DFT results

## AlICl6 (P21)
r2SCAN+rVV10 results
formation energy from the elements: -1.10 eV atom⁻¹